Simulation summary

IGZO (P2/m), tungsten-on-indium substitution adjacent to the gallium vacancy, Ga and Zn ordered in rows, charge -1, spin 1/2, on the In site with 6 O at a mean 2.19 Å, about C1 symmetry, nucleus: O with 1 W at 2.00 Å, 1 Ga at 2.09 Å and 2 In at 2.27 to 2.31 Å, 2.0 Å from the atom with the most spin
functional: r2SCAN on HSE06 geometries
remark: sensitive to the k-mesh; the sign means little, as η is near 1
C_Q(¹⁷O): 1.29 MHz

gaseous Si(CH3)2(N(CH3)2)(OC(CH3)(O))
functional: ωB97X-D3(BJ)
total dipole moment: 1.59 D